c-elemental silicon, aluminum–carbon complex (AlSi–CSi), charge -1, C3v symmetry, local vibrational mode: the highest of 2, 2-fold degenerate / DFT-r2SCAN / change in harmonic wavenumber when the defect's carbon-12 atom is replaced by carbon-13 -19.9 cm⁻¹
4H-carborundum, boron–oxygen complex (BC–OC), 4H polytype, charge +1, Cs symmetry, local vibrational mode: the only one, mainly a stretch of Si-B / DFT-r2SCAN (remark: may lie within the host's longitudinal optical band) / change in harmonic wavenumber when the defect's boron-11 atom is replaced by boron-10 33.5 cm⁻¹ / ²⁸Si→³⁰Si isotope shift of the harmonic frequency for one Si atom 1.85 Å from the defect's B -4.2 cm⁻¹
monoclinic hafnium(IV) oxide (P2<sub>1</sub>/c, no. 14), niobium–nitrogen complex (Nb<sub>Hf</sub>–N<sub>i</sub>), charge +4, C1 symmetry, local vibrational mode: the 2nd highest of 2 / DFT-r2SCAN (remark: its lab check passed, but had no case like this; may lie within the host's longitudinal optical band) / harmonic wavenumber shift Δν for ¹⁵N-for-¹⁴N substitution at the defect's nitrogen atom -12.7 cm⁻¹ / harmonic wavenumber shift Δν for ¹⁸O-for-¹⁶O substitution at one oxygen atom 1.40 Å from the defect's nitrogen -7.5 cm⁻¹
α-gallium mononitride, phosphorus–hydrogen complex (P<sub>N</sub>–H<sub>i</sub>), charge +1, Cs symmetry, local vibrational mode: the highest of 6 found about its light atoms, mainly a stretch of N-H / DFT-r2SCAN (remark: the structure may be metastable in r2SCAN) / Δω<sub>harm</sub> (H→D at the defect) -893.7 cm⁻¹ / ratio of harmonic wavenumbers before and after replacing the H atom in the defect with deuterium 1.371 / isotopic shift in harmonic frequency on replacing ¹⁴N with ¹⁵N at a site 1.02 Å from the defect's H -6.7 cm⁻¹
alpha-quartz silicon(IV) oxide, carbon–vacancy complex (CSi–VSi), charge -4, C1 symmetry, local vibrational mode: the highest of 2, mainly a stretch of O-C / DFT-r2SCAN (remark: its lab check passed, but had no case like this; the structure may be metastable in r2SCAN) / change in harmonic wavenumber when the defect's carbon-12 atom is replaced by carbon-13 -44.7 cm⁻¹ / harmonic wavenumber shift Δν for ¹⁸O-for-¹⁶O substitution at one oxygen atom 1.20 Å from the defect's carbon -33.3 cm⁻¹